Simulation summary

compound & symmetry & case & theory & remark & result \\
\hline
clean (110) surface of tungsten & - & C atom (in CH3; bonded to 3 H, and to 3 W of the surface) of the adsorbed product of the step InMe3 → InMe2* + Me*, θ = 0.88 nm⁻² & RPBE ΔSCF on r2SCAN+rVV10 geometries & its lab check passed, but had no case like this; the product may have lower forms & binding energy of the C 1s photoemission line (zero at the Fermi level, calibrated using one measured line) 284.51 eV \\
perovskite-phase SrHfO$_3$ with Sn occupying 6 of the Hf sites in 8 formula units & - & single-domain crystal at 0 K modeled by one zero-stress SQS, strain held fixed, space group P-1, pseudocubic lattice constants a ≤ b ≤ c & r2SCAN+rVV10 with PBEsol's Born charges and ε∞ & this method missed its lab check & smallest principal static dielectric constant ε$_s$,min 16.6; middle eigenvalue of the static dielectric tensor 17.9; maximum static dielectric eigenvalue ε$_{max}$ 19.4 \\
amorphous InGaZnO4 with 6.9 OH per nm² & - & N atom (in C2H7GaNO; bonded to 2 C and Ga, and to Ga of the surface) of the adsorbed product of the step O-Ga(NMe2)2* + H2O → O-Ga(NMe2)(OH)* + HNMe2 (earlier: Ga(NMe2)3 monomer binds at O-H and loses NMe2 as HNMe2), coverage 0.86 per nm² & HSE06 ΔSCF on r2SCAN+rVV10 geometries & its lab check passed, but had no case like this; one small patch, and a learned potential made the glass; the surface is metastable, as it has a lower form; the product may have lower forms & E$_B$(N 1s) (adsorbate-free surface E$_{vac}$ = 0, calibrated to one experimental line) 404.17 eV \\
a-Al$_2$O$_3$/ML-MoS$_2$ & - & O dangling bond (backed by two Al) (charge -1; 1.1 Å into the amorphous Al2O3 from the interface; nearest its centre are O at 0.0 Å, Al at 1.7 Å and Al at 1.7 Å) in a stack & PBEsol on HSE06+D3(BJ) geometries & atoms' shifts narrowly missed their lab check; one small model of the interface; includes a wider rearrangement of the stack & defect-induced initial-state O 1s CLS of a single atom at 0.0 Å from the centre of the defect -2.14 eV; change in Al 2p binding energy on introducing the defect (initial-state model, single atom, lower in value of 2 kinds of site 1.7 Å from the defect centre) -0.84 eV; defect-induced Al 2p core-level binding energy shift (initial-state approximation, single atom at 1.7 Å from the defect centre, higher-valued of 2 groups there) -0.63 eV; defect-induced initial-state O 1s CLS of a single atom at 2.7 Å from the centre of the defect -0.76 eV; defect-induced initial-state O 1s CLS of a single atom at 2.8 Å from the centre of the defect -0.32 eV; defect-induced initial-state O 1s CLS of a single atom at 2.9 Å from the centre of the defect -0.42 eV \\
Sb ad-cluster of 3 atoms on Cu(100) & - & most stable flat-lying geometry & r2SCAN+rVV10 & - & shortest Sb-Sb distance in the cluster 2.91 Å; shortest interatomic distance to Cu in the surface 2.56 Å; net Bader charge of the cluster 0.11 e; Hirshfeld-partitioned net spin moment on the supported cluster 0.0 μB; cluster/support interaction energy with the isolated cluster kept at its adsorbed geometry (positive for attraction) 8.84 eV \\
(111) face of bare silver & - & ordered monolayer of the thiol C12H23F3S (R-SH → RS* + ½ H2, R = 12,12,12-trifluorododecyl), molecular coverage 4.63 nm⁻², 1 per periodic cell & BEEF-vdW on rev-vdW-DF2 geometries & not checked against measurements; without the metal adatoms that real thiolates bind & per-molecule reaction energy ΔE$_r$ (from the uncoated surface and gaseous reactant, ΔE$_r$ < 0 favorable) -1.09 eV \\
Al$_2$O$_3$ film on a cation-terminated (001) In$_{0.5}$Ga$_{0.5}$As substrate & - & added Si atom (bonded to 1 O at 1.64 Å and 2 As at 2.39 to 2.52 Å; 0.5 Å into the In0.5Ga0.5As from the interface) at a Ga dangling bond (backed by two As and one O) with Si in place of the Ga (charge +1; spin moment 1 μB; 0.5 Å into the In0.5Ga0.5As from the interface) in a stack & HSE06 & one small model of the interface; the alloy is an ordered stand-in; the defect has rebonded away from its first site & IAO partial charge on Si in the ground state 0.73 e \\
hexagonal BN & - & substitutional Mg impurity at the B site neighboring a N-site vacancy, at the measured lattice, charge -2, atom: Mg with 3 N at 1.92 to 2.34 Å and 2 B at 2.29 to 2.30 Å, part of the defect & r2SCAN ΔSCF & such values missed their lab check, which had only other elements; the frozen core may make Mg's shifts 10 to 20% too large & Mg 2p XPS chemical shift vs. Mg on the B site (q = -1) -0.76 eV; Mg 2p BE shift due to initial-state effects, relative to the Mg-on-B defect at q = -1 -0.36 eV; final-state component of the Mg 2p CLS (vs. Mg_B with q = -1) -0.40 eV \\
IrO$_2$ & P4$_2$/mnm, #136 & Sb diffusion by exchange with a vacancy, on the Ir sublattice, in a pair with one Ir vacancy & PBEsol on r2SCAN geometries & not checked against measurements; a structure wasn't relaxed in its final electronic state; activation energies built on it missed their lab check & 3D migration barrier 4.90 eV; highest transition-state energy among the impurity hops, referenced to the ground-state impurity–vacancy complex 3.31 eV \\
amorphous In-Zn-O with In:Zn = 1:2 & - & O atom (neighbours Zn at 1.94 Å (which has 4 O), Zn at 1.98 Å (4 O), Zn at 2.02 Å (4 O), In at 2.13 Å (4 O); 2.59 Å from the defect) at an O vacancy holding two H (charge 0; as two H on metals; the missing O was bonded to 1 In and 3 Zn; nearest metals Zn at 1.8 Å, In at 1.8 Å, Zn at 2.2 Å, Zn at 2.7 Å and In at 3.2 Å) & LAK ΔSCF on r2SCAN geometries & not checked against measurements; a learned potential made the glass & core-electron binding energy shift ΔCEBE of O 1s from the O mean in the defect-free film -0.01 eV \\
W_Sc at the Al$_3$Sc(111)//Ti(0001) CSL interface & - & areal solute density 1/0.87 nm⁻², commensurate 1:4 surface cells, θ = 0°, ε(Ti) = -1.6%, -1.6% & RPBE & not checked against measurements; an idealized interface, with no sites tried inside the Ti & min E$_{seg}$ vs. substitutional solute in bulk Al$_3$Sc (E$_{seg}$ < 0: segregation favored) -1.10 eV \\
monoclinic ZrO$_2$ & P2$_1$/c, #14 & substitutional Sc impurity at the Zr site neighboring a substitutional Sc impurity at the Zr site, charge -1, spin 1/2, about C1 symmetry, nucleus: O with 2 Sc at 2.15 to 2.19 Å and 1 Zr at 2.24 Å, with the most spin & HSE06 & this charge is never the stable one & ¹⁷O A-tensor eigenvalue of smallest magnitude 83.8 MHz; ¹⁷O principal hyperfine coupling constant (middle by magnitude) 84.5 MHz; ¹⁷O HFC principal value A$_{ii}$ (greatest in magnitude) -297 MHz; core-polarization contribution to the ¹⁷O isotropic hyperfine coupling constant 108 MHz \\